Crystal, Symmetry, System, Method, Remark, Result
an O vacancy with added H near the interface of monoclinic HfO2(001) on amorphous SiO2, -, 2.0 Å into the amorphous SiO2 from interface 1, r²SCAN, one site in one model; a nearby site is lower; a lower state of another sort isn't counted; includes a wider rearrangement of the stack; not checked against measurements, binding energy (positive if bound) relative to interstitial H 3.2 Å into the amorphous SiO2 (Fermi level at the CBM of monoclinic HfO2) 1.58 eV
monoclinic ZrO2, P21/c, "Au on Zr's site, charge -2, spin 1/2, about C1 symmetry, nucleus: Zr with 7 O at 2.07 to 2.30 Å, 3.05 Å from the atom with the most spin", PBEsol on HSE06 geometries, -, atomic spin population (Voronoi partitioning) 0.002 electrons
zircon (ZrSiO4), -, "point defect v_O, M_tot = 1 μ_B at q = -1, M_tot = 0 μ_B at q = -2, metastable state at q = -1", r²SCAN, "the spin is unsure; a lower electronic state was found; such barriers missed their lab check, and real ones can be far lower", "classical electron-capture energy barrier from the crossing of the configuration-coordinate curves, initial charge -1 0.16 eV"
amorphous InGaZnO_x (In/Ga/Zn molar ratio 3/2/1), -, "Zn atom (neighbours O at 1.91, 1.91 and 2.09 Å; H at 1.64 Å; nearest metal Zn at 3.05 Å; 1.64 Å from the defect) at interstitial H (charge -1; as H on metal; nearest metals Zn at 1.6 Å, In at 1.9 Å, In at 2.8 Å, Ga at 3.1 Å and In at 3.4 Å)", r²SCAN, "not checked against measurements; a learned potential made the glass; usually not the lowest form at this charge; includes a lasting rearrangement of the glass; without the cell's charged background, about 0.2 eV higher per unit of positive charge; with the core hole its sign may differ", "Zn 1s BE shift (initial state only) vs. mean Zn BE of the defect-free film 0.39 eV; Zn 1s binding energy shift in the initial-state approximation, relative to the same atom without the defect 0.72 eV"
2H-AlN, -, "C_N–B_Al complex, charge +2, Cs symmetry, local vibrational mode: the highest of 2, shared by the defect's B and C", RPBE at r2SCAN's lattice, -, harmonic wavenumber ν̃ 1171 cm⁻¹
4H-SiC, -, "S_C–Mg_Si complex, 4H polytype, charge +1, C3v symmetry, local vibrational mode: the highest of 2, mostly of atoms other than the defect's Mg, 2-fold degenerate, in a phonon gap", r²SCAN, "its lab check passed, but had no case like this; a nearby empty level may soften the modes too much", harmonic wavenumber ν̃ 697 cm⁻¹
a-InZnO (In:Zn = 2:1), -, "O atom (neighbours Zn at 1.88 Å (which has 3 O), In at 2.04 Å (6 O), In at 2.13 Å (5 O)), defect-free, melt-quenched sample 6, broadened by 1 eV, energy scale aligned to the experimental peak of ZnO", LAK with a full core hole on r2SCAN geometries, such values missed their lab check; a learned potential made the glass, "onset energy of the oxygen K-edge NEXAFS spectrum at the 0.25 Mb level 531.18 eV; O K-edge XAS intensity-weighted average energy (IWAE, 528–548 eV) 538.37 eV; O K-edge XAS peak position (1st of 3 peaks) 532.8 eV; E_peak (O K-edge XAS, 2nd of 3 peaks) 536.4 eV; photon energy at the 3rd of 3 O K-edge absorption maxima 540.4 eV"
cubic BAs, -, "As_B–As_B complex, most stable configuration of each charge state", r²SCAN, not checked against measurements, "relaxation volume in charge state 0 34.5 Å3; lowest (most negative or least positive) strain derivative of the formation energy among defect orientations, (001) biaxial tension, q = 0 -536 meV/%; maximum dE_f/dε over defect orientations for biaxial tensile strain in the (001) plane, charge state 0 -327 meV/%; dE_f/dε for uniaxial stress ∥ [110] (ε > 0 in tension, q = 0, min. over orientations) -265 meV/%; strain sensitivity of the defect formation energy under [110] uniaxial tensile stress, signed maximum over orientations (q = 0) -96 meV/%"